formula  space group  case  functional  remark  result
monoclinic HfO<sub>2</sub>  P2<sub>1</sub>/c, #14  (N<sub>i</sub>–N<sub>i</sub>) defect complex, charge 0  r2SCAN  such values missed their lab check  ΔE<sub>B</sub>(O 1s) w.r.t. perfect bulk (initial-state approx., 1 atom, 2.2 Å from defect center) 0.00 eV; ΔE<sub>B</sub>(O 1s) w.r.t. perfect bulk (initial-state approx., 1 atom, 2.3 Å from defect center) 0.01 eV; ΔE<sub>B</sub>(O 1s) w.r.t. perfect bulk (initial-state approx., 1 atom, 2.4 Å from defect center) -0.11 eV; ΔE<sub>B</sub>(O 1s) w.r.t. perfect bulk (initial-state approx., 1 atom, 2.5 Å from defect center) -0.08 eV; ΔE<sub>B</sub>(O 1s) w.r.t. perfect bulk (initial-state approx., 1 atom, 2.7 Å from defect center) 0.00 eV; O 1s binding energy shift from the defect-free crystal in the initial-state approximation, for one atom 2.8 Å from the defect centre (lower value of 2 site types at this distance) -0.13 eV
amorphous InGaZnO4 (cooled at 270 K/ps)  -  O atom (of a hydroxyl; neighbours Zn at 2.08 Å (which has 5 O), Zn at 2.11 Å (4 O), In at 2.19 Å (5 O); H at 0.975 Å; 0.98 Å from the defect) at interstitial H (charge +1; as a hydroxyl; nearest metals Zn at 2.5 Å, Zn at 2.5 Å, In at 2.7 Å, Ga at 3.0 Å and Ga at 3.0 Å)  r2SCAN with half a core hole  such values missed their lab check; a learned potential made the glass  O K-edge absorption onset shift relative to the same atom without the defect 2.55 eV; shift of the intensity-weighted mean energy of the O K-edge absorption vs. the same atom with the defect absent 1.15 eV
clean (111) facet of Cu  -  reaction HfCl4 → HfCl3* + Cl* at a full inhibitor layer of acetylacetone (enol) (bound by Hacac → C5H7O2* + ½ H2; 2.7 per nm²), 1.48 nm² cell, gas at 10 Pa  transition-state theory on optB88-vdW//r2SCAN+rVV10  not checked against measurements; the inhibitors move aside, over an unknown barrier; with estimated vibrations  activation energy of the reaction from the adsorbed state, from the local Arrhenius slope at 250 °C 0.27 eV; decadic logarithm of the rate coefficient in s⁻¹ for reaction out of the adsorbed state at 250 °C 10.5; log10 of the rate constant of the reverse reaction in s⁻¹ at 250 °C 4.4; log10 of the fraction of impinging molecules that react at 250 °C 0.0
gaseous Rh(NH2NH)Cl2  -  -  ωB97X-D3(BJ)  -  total dipole moment 7.09 D
p(2×2) asymmetric-dimer reconstruction of clean Ge(100)  -  Cl atom (bonded to Ge of the surface) of reacted HCl (split into Cl (on Ge) and H (on Ge)), coverage 0.78 per nm²  r2SCAN ΔSCF on r2SCAN+rVV10 geometries  not checked against measurements; other products may be lower  Cl 2p3/2 XPS chemical shift referenced to the Cl atom bonded to H in the free HCl molecule -4.30 eV; Cl 2p3/2 binding-energy shift excluding final-state relaxation, relative to Cl bound to H in gaseous HCl -0.81 eV; final-state component ΔE<sub>final</sub> of the Cl 2p3/2 shift from Cl bonded to H in HCl gas -3.49 eV
B in place of one Si atom in the top plane of the Mo/Si-terminated tetragonal MoSi2(110) surface  -  B relaxes off the site  BEEF-vdW on rescaled rev-vdW-DF2 geometries  the same calculation in rev-vdW-DF2 missed its lab check on pure metals  substitution energy E<sub>sub</sub> with BH<sub>3</sub> gas minus 3/2 H<sub>2</sub> as the B reservoir and solid Si as the Si reservoir 0.25 eV; E<sub>segr</sub> from a like site at 4.5 Å depth to this site (negative if exothermic) -0.55 eV
formation of cyclo[CCCH<sub>2</sub>CHCHCCH<sub>2</sub>CH]* and H* from cyclo[CCCH<sub>2</sub>CHCHCHCH<sub>2</sub>CH]* on the Rh(111) facet  -  -  r2SCAN+rVV10//rev-vdW-DF2  not checked against measurements; the slab's lower magnetic state isn't used  surface reaction energy ΔE, each adsorbate in its own cell -0.11 eV
boron adatom on the (211) surface of iridium  -  -  rev-vdW-DF2  this method missed its lab check  formation energy w.r.t. BH<sub>3</sub>(g) + H<sub>2</sub>(g) -2.22 eV
Si  -  Ag<sub>Si</sub> defect, charge 0, spin 1/2, about Cs symmetry, nucleus: Si with 3 Si at 2.32 to 2.35 Å and 1 Ag at 2.48 Å, 3.97 Å from the atom with the most spin  r2SCAN on HSE06 geometries  not the lowest state that a search found; not HSE06's ground state; may be spin-contaminated; sensitive to the k-mesh; rough, as it's sensitive to the k-mesh; the isotropic part lacks core polarization  isotropic part of the ²⁹Si hyperfine tensor 136 MHz; axial spin-dipolar term b of the ²⁹Si A-tensor (A∥ = a<sub>iso</sub> + 2b) 35.7 MHz
Pd5SnSi  P4/mmm  r2SCAN structure  PBEsol + Boltzmann transport with a constant mean free path  not checked against measurements  [ρ(B) − ρ(0)]/ρ(0) (orbital, B ⊥ J, mean of three axes, Bλ = 100 T nm) 2.5 %; [ρ(B) − ρ(0)]/ρ(0) (orbital, B ⊥ J, mean of three axes, Bλ = 1000 T nm) 60 %; orbital LMR at B × MFP = 100 T nm (mean of three axes) 0.67 %; orbital LMR at B × MFP = 1000 T nm (mean of three axes) 16 %
amorphous SiO2 with 4.1 OH per nm²  -  C atom (in a molecule with no bond to the surface; bonded to 2 O and C) of intact adsorbed CF3COOH, coverage 0.69 per nm²  r2SCAN on r2SCAN+rVV10 geometries  one small patch, and a learned potential made the glass; the surface is metastable, as it has a lower form  Bader atomic charge q(C) in the electronic ground state 1.74 e; Bader charge of C with the core hole (hole charge included) 0.61 e; ΔN<sub>Bader</sub> of the adsorbate (core-hole state minus ground state, overestimates charge transfer) 0.09
HBr-adsorbed anatase TiO<sub>2</sub>(101) (5.2 HBr/nm², initially bare)  -  reaction HBr(g) → HBr(surface, split or whole), 1.16 nm² cell  r2SCAN+rVV10  not checked against measurements  ΔE<sub>r</sub> averaged over coverage from 0 to this value -1.35 eV; mean reaction energy between 3.4 nm⁻² and this coverage -1.46 eV
β-Si3N4(0001) with 6.0 F and 6.0 NH per nm²  -  surface Si atom (bonded to F and 3 N; 1.3 Å below the surface's top heavy atom; one of 9 alike)  PBEsol ΔSCF on r2SCAN+rVV10 geometries  its lab check passed, but had no case like this  Si 2p3/2 binding energy (referenced to the vacuum level, calibrated to one measured line) 107.25 eV; ΔBE(Si 2p3/2) vs. the substrate peak 0.63 eV
cubic Al3 Sc1  Pm-3m, #221  randomly distributed Al vacancies, 12.0 per 100 lattice sites, or 16% of the Al sites  PBEsol  -  minimum Sc–Sc nearest-neighbor distance 3.61 Å; minimum Sc–Al nearest-neighbor distance 2.78 Å; minimum Al–Al nearest-neighbor distance 2.75 Å
complex formation equilibrium C<sub>3</sub>H<sub>4</sub>N<sub>2</sub> + [Pd(H<sub>2</sub>O)<sub>4</sub>]²⁺ ⇌ [Pd(C<sub>3</sub>H<sub>4</sub>N<sub>2</sub>)(H<sub>2</sub>O)<sub>3</sub>]²⁺ + H<sub>2</sub>O in aqueous medium  -  ligand, in any protonation state: imidazole  PBE0-D3(BJ)/SMD//B3LYP-D4 with 12 explicit outer waters  the same calculation in ωB97M-V/SMD missed its lab check; the method's mean absolute error on like measurements is 2.2 log units; a structure keeps a stray imaginary mode  lg K for complex formation at 25 °C 12.7
isolated neutral Cl–Br diatomic system  -  lowest electronic state found, classical scattering by the repulsive part of the potential, by centre-of-mass energy  scalar-relativistic PBE0  not checked against measurements  cross section for momentum transfer at an energy of 100 eV 3.88 Å²; cross section for momentum transfer at an energy of 300 eV 2.30 Å²; cross section for momentum transfer at an energy of 1000 eV 1.11 Å²; cross section for momentum transfer at an energy of 3000 eV 0.532 Å²